Calculated properties

Compound  Symmetry  Case  Method  Remark  Result
HfSbSe4  C2/m, No. 12  -  TASK  -  density of states within about 0.4 eV of the Fermi energy 0.259 states/eV per atom
vanadium manganese oxide V3MnO8  C2, No. 5  v_O^× center (site 1 of 4), 24-atom cell  DFT-HSE06  not the ground state  density of states within about 0.4 eV of the Fermi energy 0.001 states/eV per atom; total magnetization of the cell 12 Bohr magnetons; max. atomic spin moment m_s 4.095 Bohr magnetons
alpha-Sn  Fd-3m  Se substituting for Sn, 1 in 32  DFT-r2SCAN  doubtful: the average over energy may be far from the value at the Fermi level itself, and can even change the other way  density of states within about 0.4 eV of the Fermi energy 0.177 states/eV per atom
zirconium niobium nitride Zr3NbN3  Cmcm, No. 63  -  r²SCAN+SOC  -  density of states within about 0.4 eV of the Fermi energy 0.445 states/eV per atom
TiMoCN  P-3m1, No. 164  Sn_Ti center (next to 6 N), 1 in 8  DFT-r2SCAN  -  density of states within about 0.4 eV of the Fermi energy 0.418 states/eV per atom
terbium rhodium boride TbRh3B  Pm-3m, No. 221  -  SOGGA  -  density of states within about 0.4 eV of the Fermi energy 1.790 states/eV per atom; spin polarisation in the vicinity of the Fermi level -75.12 %; max. atomic spin moment m_s 5.925 Bohr magnetons
Nb2CSe2  P-3m1, No. 164  V_Nb^× center, 35-atom cell  r²SCAN+rVV10  -  density of states within about 0.4 eV of the Fermi energy 0.327 states/eV per atom
Ti2FeIr2PdAl2  P-4m2  -  DFT-r2SCAN  -  density of states within about 0.4 eV of the Fermi energy 0.440 states/eV per atom; spin polarisation in the vicinity of the Fermi level 23.23 %; max. atomic spin moment m_s 1.629 Bohr magnetons
MgLaPd  P-62m  -  revTPSS  -  density of states within about 0.4 eV of the Fermi energy 0.747 states/eV per atom
HfTi7C2N2  Pmm2  -  DFT (LDA)  -  density of states within about 0.4 eV of the Fermi energy 0.606 states/eV per atom
hafnium tantalum selenide Hf4TaSe10  P-3m1, No. 164  -  r²SCAN+D3(BJ)-ATM  -  density of states within about 0.4 eV of the Fermi energy 0.209 states/eV per atom
La-Mn-Al compound LaMn4Al8  C2/m, No. 12  Pb_Al center (10-fold site), 1 in 16  BEEF-vdW  not the ground state  density of states within about 0.4 eV of the Fermi energy 0.645 states/eV per atom; spin polarisation in the vicinity of the Fermi level -36.75 %; total magnetization of the cell 19.03 Bohr magnetons; max. atomic spin moment m_s 2.564 Bohr magnetons
potassium zirconium tantalum oxide K3ZrTa2O9  P-3m1, No. 164  O_i^× center, 45-atom cell  DFT-HSE06  -  density of states within about 0.4 eV of the Fermi energy 0.375 states/eV per atom
Mn-Cu-Ga compound MnCu6Ga  Amm2, No. 38  Co_Cu center (site 2 of 4), 1 in 24  DFT-PBEsol  -  density of states within about 0.4 eV of the Fermi energy 0.447 states/eV per atom; total magnetization of the cell 0.035 Bohr magnetons; max. atomic spin moment m_s 3.633 Bohr magnetons
barium titanium molybdenum oxide Ba2TiMoO6  I4/mmm, No. 139  V_O^× center, 30-atom cell  DFT-r2SCAN  -  density of states within about 0.4 eV of the Fermi energy 0.437 states/eV per atom
Pt-Pd compound PtPd3  P-6m2, No. 187  Au_Pt center, 25% Au  WC  -  density of states within about 0.4 eV of the Fermi energy 1.687 states/eV per atom
TiNbSe  P4/nmm  Te substituting for Se, 1 in 8  HSE06+D3(BJ)  -  density of states within about 0.4 eV of the Fermi energy 0.468 states/eV per atom
Sr2Pd4PSb3  P-4m2, No. 115  Sn_Sb center (4-fold site), 1 in 12  DFT-PBEsol  -  density of states within about 0.4 eV of the Fermi energy 0.486 states/eV per atom
Ti-Ta-Fe-Co compound TiTaFeCo  F-43m, No. 216  V_Ta^× center, 32-atom cell  OFR2  -  density of states within about 0.4 eV of the Fermi energy 0.643 states/eV per atom; spin polarisation in the vicinity of the Fermi level 55.98 %; max. atomic spin moment m_s 1.156 Bohr magnetons
hafnium iron boride HfFeB4  Cmmm, No. 65  S_B center (site 2 of 3), 1 in 16  DFT-HSE06  -  density of states within about 0.4 eV of the Fermi energy 0.248 states/eV per atom
niobium manganese selenide Nb3MnSe6  P6322, No. 182  Ti_Nb center (site 2 of 2), 1 in 12  DFT-r2SCAN  -  density of states within about 0.4 eV of the Fermi energy 0.374 states/eV per atom; total magnetization of the cell 16.08 Bohr magnetons; max. atomic spin moment m_s 4.322 Bohr magnetons
titanium copper oxide TiCu3O4  Cm, No. 8  Ni_Cu center (3-fold site), 1 in 9  r²SCAN+rVV10  doubtful: the average over energy may be far from the value at the Fermi level itself, and can even change the other way  density of states within about 0.4 eV of the Fermi energy 0.280 states/eV per atom; spin polarisation in the vicinity of the Fermi level -16.04 %
Ir-Ni compound Ir3Ni  P-6m2, No. 187  Ni_Ir^× center (next to 12 Ir), 36-atom cell  DFT-PBEsol  -  density of states within about 0.4 eV of the Fermi energy 1.395 states/eV per atom
Sr-Mg-Pd compound SrMg9Pd3  P-1, No. 2  V_Pd^× center (next to 10 Mg), 26-atom cell  DFT-PBEsol  -  density of states within about 0.4 eV of the Fermi energy 0.462 states/eV per atom